DFT results

Q: What does r2SCAN+U give for CoPtCrO6 (C2/c)?
A: The DOS at E_F with SOC is 0.21 per eV per atom.